{"compound": "Ba2Cu2CoO2S2", "space_group": "I4/mmm, no. 139", "method": "r²SCAN", "net magnetic moment μ [μB/atom]": 0.00}
{"compound": "Ag3Au2", "space_group": "C2/m, no. 12", "method": "a learned potential, on slabs that it relaxed and DFT didn't", "area-weighted surface energy of the Wulff shape (MLIP-relaxed slabs, no DFT relaxation) [J m⁻²]": 1.378, "Wulff area fraction of the main facet family from slabs relaxed with a machine-learning potential but not with DFT [%]": 27, "Wulff shape flatness (MLIP-relaxed slabs, no DFT relaxation)": 1, "elongation of the Wulff construction from slabs optimized with a machine learning interatomic potential but not with DFT": 1, "sphericity Ψ of the Wulff construction from slabs optimized with a machine-learned interatomic potential and not with DFT": 0.95}
{"compound": "Bi3O2S3", "space_group": "I4/mmm, no. 139", "method": "HSE06 with spin-orbit coupling", "theoretical energy gap [eV]": 0.38}
{"compound": "(12-32) Sc2Cu17 surface", "space_group": "R-3m, no. 166", "method": "r²SCAN", "surface energy σ [J m⁻²]": 1.59}
{"compound": "Ca3HoPd4", "space_group": "P4/mmm, no. 123", "system": "neutral Ca monovacancy (V_Ca), Ca-rich limit", "method": "r²SCAN", "formation enthalpy [eV]": 2.18}
{"compound": "Zr2NbC2", "space_group": "C2/m, no. 12", "method": "r²SCAN", "cell volume per atom [A^3/atom]": 14.8}
{"compound": "Ba2MgAl7", "space_group": "C222, no. 21", "method": "r2SCAN+rVV10", "E_f [eV atom⁻¹]": -0.27}
{"compound": "RbLaSiS4", "space_group": "Pnma", "method": "r²SCAN", "E_f [eV atom⁻¹]": -1.71}
{"compound": "Ge2Te3", "space_group": "P-31c", "method": "r2SCAN+rVV10", "density [g/cm3]": 5.22, "signed distance to the hull of all other phases (positive above) [meV/atom]": 28, "cohesive energy Ec [eV atom⁻¹]": 3.15}
{"compound": "PbGeS3", "space_group": "P21/c", "method": "DD-RSH-CAM with spin-orbit coupling", "theoretical energy by which the lowest direct gap exceeds the band gap with the DD-RSH-CAM functional [eV]": 0.08}
{"compound": "(1 3 1) V2Cr2C3 surface", "space_group": "Cmcm, no. 63", "method": "r²SCAN", "surface energy σ [J m⁻²]": 2.23}
{"compound": "ordered Mg0.5Cd0.5Se", "space_group": "P-4m2, no. 115", "method": "r2SCAN+rVV10", "density [g/cm3]": 4.51, "signed distance to the hull of all other phases (positive above) [meV/atom]": 12, "cohesive energy Ec [eV atom⁻¹]": 3.22}
{"compound": "Ho2Ni2In", "space_group": "Cmmm, no. 65", "method": "r2SCAN+rVV10", "cell volume per atom [A^3/atom]": 19.5}
{"compound": "OsO2", "space_group": "P42/mnm, no. 136", "method": "r²SCAN", "shear modulus [GPa]": 109, "Young's modulus [GPa]": 293}
{"compound": "LuScO3", "space_group": "P63cm, no. 185", "method": "r²SCAN", "cell volume per atom [A^3/atom]": 12.9}
{"compound": "Sr2AuSb", "space_group": "Fm-3m, no. 225", "method": "HSE06 with spin-orbit coupling where it matters, at 300 K", "HSE06 density-of-states hole mass mdh [m0]": 0.82}
{"compound": "Ga4GeSb2Se", "space_group": "I-42m, no. 121", "method": "HSE06", "theoretical Eg (direct) [eV]": 0.66, "theoretical band gap including spin-orbit coupling [eV]": 0.46}
{"compound": "CrZr3S8", "space_group": "R-3m, no. 166", "method": "r2SCAN+rVV10", "sliding barrier ΔE_slide [meV/Å²]": 2.94, "interlayer slip barrier (harder-to-shear interface if there are two) [meV/Å²]": 2.94}
{"compound": "HoBi7Zn16V8O48", "space_group": "P1, no. 1", "method": "r²SCAN", "E_f [eV atom⁻¹]": -2.00}
{"compound": "SrGaAlTe4", "space_group": "P4/nbm, no. 125", "method": "r2SCAN+rVV10", "cell volume per atom [A^3/atom]": 32.7}
{"compound": "Sr3SbBO3", "space_group": "P63/mmc, no. 194", "method": "r2SCANh", "theoretical energy gap [eV]": 3.06}
{"compound": "geikielite (MgTiO3)", "space_group": "R-3", "method": "r²SCAN", "hole self-trapping energy [eV]": 0.701, "separation between the STH level and the top of the valence band [eV]": 1.92}
{"compound": "Mn5Os3", "space_group": "Cmmm, no. 65", "method": "r²SCAN", "incompressibility [GPa]": 186}
{"compound": "(1 1 0) TiTaN2 surface", "space_group": "P4/mmm, no. 123", "method": "r²SCAN", "surface energy σ [J m⁻²]": 1.34}